According to LAK on r2SCAN geometries, an In atom (bonded to 6 O; 3.13 Å from the defect) at interstitial H (charge -1; as a hydroxyl; nearest metals In at 2.8 Å, In at 2.8 Å, In at 2.9 Å, In at 3.0 Å and In at 3.1 Å) in amorphous phase of In-Ga-Zn-O with 2:1:1 cation stoichiometry (remark: such values missed their lab check, which had only other elements; a learned potential made the glass; it may ionize in a larger cell; metals trap two of the electrons, and in HSE06 such forms are almost never as stable as charge +1; includes a lasting rearrangement of the glass) has a QCC C_Q for In-115 of -190 MHz. According to scalar-relativistic r2SCAN, an isolated pair of neutral Ga and Bi atoms (lowest electronic state found) has a highest occupied molecular orbital (HOMO) energy at r = 1.4 Å of -6.36 eV, a highest occupied molecular orbital (HOMO) energy at r = 1.5 Å of -6.16 eV, a highest occupied molecular orbital (HOMO) energy at r = 1.6 Å of -5.97 eV, a highest occupied molecular orbital (HOMO) energy at r = 1.8 Å of -5.63 eV, a highest occupied molecular orbital (HOMO) energy at r = 2 Å of -5.34 eV and a highest occupied molecular orbital (HOMO) energy at r = 2.2 Å of -5.03 eV. At the optB88-vdW//rev-vdW-DF2 level, the elementary step MoO2Br* + * → MoO2* + Br* on Mo(110) (remark: this method puts whole depositions too far uphill) shows a reaction energy relative to isolated adsorbed species, without coadsorbate interactions of -0.51 eV. According to hybrid DFT (HSE06), an N dangling bond (backed by two Si) with added F near the interface of Si3N4 on Si(001) (0.6 Å into the amorphous Si3N4 from interface 2) (remark: one site in one model; shallow levels aren't counted; a lower structure may be missing) has a thermodynamically stable charge state across the entire band gap of Si of 0.00 e. According to DFT (r2SCAN), H_O in a-GaZnO (Ga:Zn = 2:1) (charge state +1, H bonded to two Ga atoms (1.61 and 1.95 Å), closest O 2.58 Å away from H) (remark: a learned potential made the glass; this method's wavenumbers just missed their lab check) has a top harmonic frequency among the H vibrations of 1710 cm-1 and a Bader charge of H of -0.45 e. According to RPBE, hexagonal gallium(III) nitride (GaN) [No. 186] (wurtzite-type, uniaxial tension along [2-1-10] superimposed on a constant 4 GPa hydrostatic pressure, other stresses relaxed, stress and strain excluding the hydrostatic preload) (remark: not checked against measurements) has an ideal tensile strength σ_ideal at the first Cauchy stress maximum of 34.3 GPa and a critical engineering strain ε_c at peak tensile stress of 25 %. At the hybrid DFT (HSE06) level, Y- and Ta-codoped o-Hf0.5Zr0.5O2 (Pca2₁), Y at 6.25% and Ta at 6.25% of the cation sublattice (unstressed, one Hf14Zr14Y2Ta2O64 special quasi-random structure, single-domain, long axis labelled 1, positive 3 along the polarization relative to the fluorite parent phase) (remark: not checked against measurements) shows a 33 component of the piezoelectric strain tensor d of -1.7 pm/V, a 31 component of the piezoelectric strain tensor d of -4.6 pm/V, a 32 component of the piezoelectric strain tensor d of -1.8 pm/V, a 15 component of the piezoelectric strain tensor d of -3.8 pm/V, a 24 component of the piezoelectric strain tensor d of 6.6 pm/V and a film piezoelectric modulus d33,f under substrate clamping, along c of -3.47 pm/V. According to r2SCAN on HSE06 geometries, the N-vacancy pair (N_{O}–V_{Al}) in corundum (aluminium oxide) (charge -3, spin 1/2, about C1 symmetry, nucleus: Al with 6 O at 1.91 to 1.92 Å, part of the defect, 3.71 Å from the atom with the most spin) has a ²⁷Al nuclear quadrupole coupling constant (NQCC) of 3.61 MHz and a net spin within the atom's Voronoi cell of 0.000 electrons. At the harmonic transition-state theory on RPBE//rev-vdW-DF2 level, the reaction Ta((CH3)3CNH)(NH3)* → Ta((CH3)3CNH)(NH2)* + H* on N-terminated ε-TaN(10-11) (remark: the barrier may be too low, as DFT didn't follow the whole path) shows a log10 k_fwd (s⁻¹) at 200 °C of 7.7, a log10 k_fwd (s⁻¹) at 300 °C of 8.5, a log10 k_fwd (s⁻¹) at 400 °C of 9.1 and a log10 of the backward rate constant in site⁻¹ s⁻¹ at 300 °C and unit coverages of -3.3. At the DFT (r2SCAN) level, an O vacancy–F complex near the amorphous Al2O3/bixbyite In2O3(001) interface (1.9 Å into the a-Al2O3 from interface 1) (remark: one site in one model; includes a wider rearrangement of the stack; a lower structure may be missing; not checked against measurements) shows a passivation reaction energy with respect to F2 molecules, with the Fermi level at midgap of bixbyite In2O3 (negative = exothermic) of -3.07 eV and a passivation reaction energy (negative if exothermic) from HF, releasing 1/2 H2 (Fermi level at mid-gap of bixbyite In2O3) of -0.25 eV. According to B3LYP-D4/C-PCM, the third transition state in the aqueous cleavage of the Si-O bond of SiF3-OSi(OH)3 (a cluster model of SiO2) by HO2⁻ (keeping its O-O bond) (3 further explicit waters, etchant at 1 mol/L, associative path; at this point: Si-O forms) has a Si–O distance to the leaving group of 1.664 Å, an absolute value of the imaginary frequency of 76 cm-1, a bond-forming Si–O distance of 2.912 Å and an entering group–reaction centre–leaving group angle of 78 °. At the RPBE on rev-vdW-DF2 geometries level, single Na atom on freestanding 1H-NbS2 monolayer with one S vacancy in the top S layer (remark: not checked against measurements) shows an E_b(top→bottom) through the sheet, referenced to the landing site of 4.14 eV and a permeation barrier through the sheet from the lower side, relative to the adsorption site where the atom lands of 4.26 eV.